Relaxed structures from a DFT study of Mg on In's site next to Sn on In's site in InP (F-43m)

They can include metastable forms, forms that only their symmetry keeps from distorting, and reference structures, such as a clean host or a free molecule. Many lattices were held, and may come from another functional. Learned potentials proposed many of the starting structures, and made any amorphous part.

A supercell with the defect (106 In, 1 Mg, 108 P and 1 Sn atoms), relaxed in r2SCAN:
216
Lattice="0 0 17.7201 0 17.7203 0 -17.7203 0 0" pbc="T T T"
In -14.794 2.949 0.009
In -8.856 2.954 -0.001
In -2.961 2.96 0.007
In -5.907 5.907 0.002
In -0.005 5.915 0.008
In -14.767 8.875 0.003
In -8.858 8.86 -0.001
In -2.958 8.861 0.001
In -17.699 11.829 0.032
In -5.904 11.816 -0.001
Mg -14.743 14.76 0.009
In -8.865 14.759 0.007
In -2.942 14.767 -0.001
In -11.824 17.671 0.042
In -5.905 17.717 0.003
P -16.218 13.329 1.439
P -16.242 1.466 1.489
P -10.342 1.481 1.465
P -4.429 1.474 1.479
P -13.29 4.418 1.467
P -7.383 4.43 1.477
P -1.476 4.43 1.48
P -16.242 7.387 1.477
P -10.339 7.383 1.477
P -4.432 7.382 1.477
P -13.292 10.348 1.479
P -7.383 10.338 1.477
P -1.48 10.334 1.473
P -10.348 13.29 1.478
P -4.425 13.293 1.475
P -13.322 16.214 1.458
P -7.385 16.244 1.477
P -1.455 16.24 1.468
In -14.767 5.905 2.948
In -11.822 8.868 2.948
In -14.797 11.84 2.929
In -8.867 11.82 2.949
In -17.699 14.735 2.94
In -11.83 14.791 2.94
In -14.735 17.7 2.948
In -2.941 17.714 2.942
In -8.869 -0.002 2.951
In -11.815 2.949 2.956
In -5.906 2.951 2.954
In -0.001 2.952 2.957
In -8.86 5.907 2.953
In -2.955 5.909 2.955
In -5.907 8.861 2.954
In -0.001 8.866 2.956
In -2.95 11.813 2.954
In -5.905 14.767 2.951
P -13.291 1.482 4.437
P -7.386 1.475 4.426
P -1.477 1.474 4.429
P -16.242 4.43 4.429
P -10.338 4.43 4.429
P -4.43 4.429 4.43
P -13.291 7.381 4.426
P -7.384 7.383 4.43
P -1.477 7.383 4.43
P -16.238 10.337 4.429
P -10.339 10.338 4.429
P -4.43 10.338 4.43
P -13.292 13.29 4.42
P -7.383 13.29 4.429
P -1.48 13.293 4.433
P -16.245 16.243 4.421
P -10.333 16.24 4.433
P -4.425 16.245 4.425
In -5.904 0 5.902
In -14.767 2.956 5.908
In -8.857 2.954 5.903
In -2.952 2.951 5.904
In -11.814 5.91 5.904
In -5.907 5.908 5.905
In -0.001 5.907 5.904
In -14.767 8.863 5.905
In -8.862 8.863 5.903
In -2.955 8.86 5.904
In -11.82 11.819 5.897
In -5.909 11.813 5.905
In 0.002 11.813 5.9
In -14.768 14.766 5.893
In -8.859 14.766 5.907
In -2.956 14.766 5.907
In -17.716 17.713 5.897
In -11.811 17.718 5.901
P -16.246 1.476 7.38
P -10.336 1.477 7.382
P -4.426 1.475 7.385
P -13.29 4.433 7.383
P -7.382 4.43 7.382
P -1.476 4.428 7.383
P -16.243 7.38 7.386
P -10.337 7.385 7.383
P -4.43 7.383 7.383
P -13.29 10.342 7.384
P -7.384 10.337 7.383
P -1.477 10.337 7.382
P -16.241 13.291 7.379
P -10.34 13.29 7.383
P -4.432 13.29 7.384
P -13.29 16.242 7.377
P -7.383 16.245 7.386
P -1.477 16.245 7.382
In -14.766 17.718 8.845
In -8.863 0.001 8.862
In -17.718 2.952 8.854
In -11.808 2.96 8.853
In -5.904 2.954 8.856
In -14.765 5.903 8.864
In -8.858 5.909 8.856
In -2.954 5.906 8.858
In -11.815 8.864 8.857
In -5.905 8.862 8.859
In 0 8.862 8.859
In -14.766 11.821 8.861
In -8.862 11.817 8.858
In -2.956 11.813 8.86
In -11.818 14.768 8.855
In -5.907 14.765 8.861
In -0.005 14.76 8.851
In -2.95 17.718 8.863
P -13.289 1.475 10.325
P -7.382 1.477 10.337
P -1.468 1.478 10.344
P -16.246 4.422 10.345
P -10.335 4.432 10.336
P -4.429 4.429 10.338
P -13.29 7.383 10.334
P -7.383 7.385 10.337
P -1.477 7.383 10.338
P -16.243 10.338 10.337
P -10.337 10.338 10.337
P -4.43 10.337 10.339
P -13.29 13.301 10.348
P -7.383 13.29 10.337
P -1.476 13.288 10.337
P -16.243 16.243 10.328
P -10.346 16.243 10.346
P -4.431 16.245 10.336
In -11.812 0.02 11.813
In -14.739 2.962 11.801
In -8.855 2.959 11.81
In -2.956 2.951 11.814
In -17.717 5.911 11.817
In -11.808 5.914 11.809
In -5.906 5.91 11.813
In -14.765 8.858 11.811
In -8.859 8.863 11.815
In -2.953 8.864 11.817
In -11.814 11.811 11.817
In -5.906 11.814 11.816
In -0.001 11.813 11.818
In -14.794 14.759 11.816
In -8.855 14.767 11.816
In -2.959 14.761 11.806
In -5.906 17.717 11.815
In -0.009 17.694 11.808
P -16.223 1.464 13.303
P -10.326 1.474 13.292
P -4.433 1.478 13.29
P -13.289 4.439 13.291
P -7.381 4.431 13.292
P -1.469 4.421 13.289
P -16.245 7.388 13.291
P -10.335 7.384 13.291
P -4.427 7.381 13.292
P -13.292 10.331 13.285
P -7.385 10.341 13.292
P -1.476 10.338 13.294
P -16.24 13.278 13.301
P -10.344 13.303 13.286
P -4.428 13.289 13.293
P -7.38 16.243 13.292
P -1.488 16.24 13.289
P -13.308 16.261 13.32
In -11.811 2.952 14.746
In -5.908 2.953 14.769
In -0.009 2.96 14.794
In -14.765 5.92 14.768
In -8.866 5.902 14.766
In -2.949 5.905 14.768
In -17.716 8.869 14.773
In -11.812 8.864 14.766
In -5.904 8.865 14.767
In -14.735 11.818 14.789
In -8.867 11.818 14.767
In -2.939 11.826 14.773
In -11.825 14.727 14.818
In -17.708 14.784 14.759
In -5.906 14.764 14.77
Sn -14.791 17.707 14.78
In -8.855 17.712 14.774
In -2.963 17.718 14.766
P -13.308 1.447 16.226
P -7.382 1.475 16.244
P -1.488 1.477 16.247
P -16.242 4.44 16.244
P -10.348 4.419 16.243
P -4.431 4.431 16.241
P -13.29 7.39 16.245
P -7.383 7.38 16.241
P -1.477 7.385 16.242
P -16.245 10.344 16.245
P -10.334 10.335 16.245
P -4.424 10.343 16.24
P -7.385 13.29 16.243
P -1.454 13.299 16.246
P -16.192 16.241 16.246
P -10.336 16.243 16.245
P -4.43 16.24 16.246
P -13.323 13.309 16.274
In -17.708 0.006 17.704
In -11.818 5.91 17.717
In -11.83 11.828 17.698
